At the PET-OMAD-S (machine-learned potential) level, a neutral Mo vacancy in V2TaMoC4 [C2/m] (32-atom cell, from the pure elements) shows a defect formation energy of 2.83 eV. At the r2SCAN meta-GGA level, a neutral C vacancy (site 2 of 2) in Hf5C3N2 [R-3m] (30-atom cell, from the pure elements) shows a defect formation energy of 1.78 eV.